According to Boltzmann equation in r2SCAN+U, MnTiO4 (space group Cmmm) (temperature: 300) has a r2SCAN+U BTE mode-averaged phonon linewidth normalized by frequency at 300 K of 1.74 % and an off-diagonal share of the phonon thermal conductivity at 300 K in an r2SCAN+U BTE calculation of 1.55 %.